DFT results

| Formula | Symmetry | Functional | Result |
|---|---|---|---|
| SrLaMg10 | Pmmm | DFT-r2SCAN | real part ε1 of the complex permittivity for 633 nm light -13; imaginary part of the relative permittivity at 633 nm 18 |
| Rb3Tl3SrBr8 | R-3m | r²SCAN+rVV10 shifted to the HSE06 gap | ordinary index no at 589 nm (E ⊥ c) 1.85; real part of the refractive index for E ∥ c at 589 nm 1.83 |
| D023 TiAl3 | I4/mmm | DFT-r2SCAN | free-carrier plasma energy without interband screening 3.94 eV; unscreened plasma energy (minimum over polarisation directions) 3.13 eV; lowest volume plasmon energy Ep 16.67 eV; fraction of incident sunlight absorbed by an opaque specimen 44 %; luminous transmittance of a 10 nm thick film 16 %; width of the hyperbolic frequency range 0.00 eV |
| La4CoTe | C2/c | DFT-r2SCAN | La 5d orbital occupancy per atom 2.3; occupied La 5d band center relative to the Fermi level -1.48 eV; La 4f orbital occupancy per atom 0.2; occupied La 4f band center relative to the Fermi level -1.30 eV; Co 3d orbital occupancy per atom 7.9; occupied Co 3d band center relative to the Fermi level -1.67 eV |
| Ba2FeAs2O6 | C2/m | DFT-HSE06 | maximum absolute site-projected moment within Fe spheres 3.45 Bohr magnetons |
| Mn12P7 | P-6 | DFT-r2SCAN | density of states at the Fermi energy 0.45 per eV per atom |
| GaHf4S8 | R-3m | DFT-r2SCAN | real part ε1 of the complex permittivity for 633 nm light 8.1; imaginary part of the relative permittivity at 633 nm 1.1 |
| MnFe2Zn6 | C2/m | DFT-r2SCAN | Bader partial charge averaged over Mn sites 0.40 e; Bader partial charge averaged over Fe sites 0.02 e; Bader partial charge averaged over Zn sites -0.07 e |